Simulation summary

ScNbB₄ (Immm) was studied in DFT (r2SCAN), where its E_form equals -0.95 eV/atom.